Simulation summary

Crystal & Case & Functional & Remark & C-H bond length, charge state 0 [Å] & Harmonic-approximation C-H stretch wavenumber ν̃ at q = 0 [cm⁻¹] & Anharmonic ν(C-H), q = 0 [cm⁻¹] & Harmonic C-D stretching-mode wavenumber in the 0 charge state [cm⁻¹] & Anharmonic C-D stretch wavenumber at charge state 0 [cm⁻¹] \\
\hline
an O dangling bond (backed by one Si) with added CH3 near the interface of SiO2 on the polar faces of 4H-SiC & 3.3 Å into the amorphous SiO2 from interface 1, the Si face, (0001), of 4H-SiC against SiO2 & DFT (r2SCAN) & one site in one model; this method missed its lab check & 1.084 & 3136 & 3015 & 2303 & 2237 \\